First-principles data

| crystal | space group | method | plasma energy [eV] | Fermi-surface rms average of v_F [×10⁵ m/s] | ρλ [×10⁻¹⁶ Ω m²] | minimum plasma energy ħω_p [eV] | maximum plasma frequency [eV] | product of bulk resistivity and mean free path (ρ_0λ) along the optimal axis [×10⁻¹⁶ Ω m²] |
|---|---|---|---|---|---|---|---|---|
| La5RhZn2 | Pbam | DFT-r2SCAN | 2.08 | 2.15 | 26.0 | 1.65 | 2.60 | 16.6 |